Simulation summary

We ran PBEsol on r2SCAN+rVV10 geometries on a freestanding (111)-oriented ZrO₂ thin film 2 cation layers thick, cut from the ferroelectric orthorhombic Pca2_1 phase (polar axis along c, clean surfaces) (remark: not checked against measurements) and found that its E_rel of the parent crystal (reference: bulk monoclinic P21/c) is 52.3 meV per cation and its electron potential energy in vacuum outside the positive polar surface minus that outside the negative one is -0.32 eV.